* monoclinic TiNbSbO6 [Cc], element: O: HSE06, with a core hole HSE06 site-to-site O 1s BE range (max − min) 0.72 eV
* BaCeO3 [Pnma]: HSE06, with a core hole HSE06 site-to-site O 1s BE range (max − min) 0.05 eV
* orthorhombic Sr3Sn2O7 [Cmcm]: HSE06, with a core hole HSE06 site-to-site O 1s BE range (max − min) 0.65 eV
* La2Ce2O7 [Fd-3m]: HSE06, with a core hole HSE06 site-to-site O 1s BE range (max − min) 0.11 eV
* cubic Sr6SnO8 [Fm-3m]: HSE06, with a core hole HSE06 site-to-site O 1s BE range (max − min) 0.05 eV